We ran r2SCAN meta-GGA on HfBaAs2O8 [C2/m] (using the BaHfP2O8 cell parameters) (remark: without LO-TO splitting) and found that its highest optical phonon frequency at Γ is 985 1/cm.